DFT results

| Crystal | Symmetry | Case | Method | Result | expt. |
|---|---|---|---|---|---|
| β-beryllium oxide | - | +2% uniaxial strain along [110] | MN15 | computed smallest direct gap 10.59 eV; energy relative to the unstrained cell 2.832 meV/atom; uniaxial stress, positive in tension 6.626 GPa | unstrained BeO (P63mc): band gap = 10.59 eV (ground-state structure, not zinc-blende) |
| CoRhIn2O8 | P-1 | - | DFT (r2SCAN) | density 6.465 g/cm³; mean distance to the nearest neighbour 1.909 Å; lattice constant a 4.736 Å; lattice constant b 5.379 Å; lattice constant c 5.530 Å; mean distance from Rh to its 6 nearest neighbours 1.947 Å | - |